Calculated properties

crystal; symmetry; method; remark; energy of mixing from YbCo2 and LuCo2 in the Fd-3m structure [meV/atom]
YbLuCo₄; I-4m2, No. 119; optB88-vdW; doubtful: it includes the strain energy of another functional's geometry; -23.67